A Zn atom (neighbours O at 1.93, 1.98, 1.99 and 2.04 Å; nearest metal Zn at 3.17 Å; 2.86 Å from the defect) at interstitial H (charge 0; as H on metal; nearest metals Zn at 1.7 Å, Zn at 2.4 Å, Ga at 2.6 Å, Zn at 2.9 Å and Ga at 3.0 Å) in amorphous Ga-Zn oxide (Ga:Zn = 1:1) was studied in LAK on r2SCAN geometries (remark: a learned potential made the glass; the isotropic part lacks core polarization; this form is never the stable one in HSE06), where its isotropic ⁶⁷Zn hyperfine coupling equals -4.8 MHz, its principal ⁶⁷Zn hyperfine value (smallest in size) equals -4.6 MHz, its principal ⁶⁷Zn hyperfine value (middle in size) equals -4.9 MHz and its principal ⁶⁷Zn hyperfine value (largest in size) equals -5.0 MHz.